Compound; Space group; Case; Functional; Remark; Result
Na2HgO2; -; (110) film, about 7 Å thick, with Ca for the outermost Hg; PBE+D3(BJ); -; VBM depth below vacuum 2.38 eV
monoclinic In₂Ga₂BAlAs₆; Cm; -; r2SCAN; doubtful: it includes the strain energy of another functional's geometry; mixing energy relative to In₂Ga₃AlAs₆ and In₂B₃AlAs₆ in the Cm structure 8.508 meV per atom
monoclinic GeSi₂O₆; C2; -; r²SCAN+D3(BJ)-ATM; -; cell volume per atom 12.7 A^3/atom
InGaSe2; R3m; sheet, 2 layers; revPBE+D3(BJ); doubtful; electron affinity (EA) 4.11 eV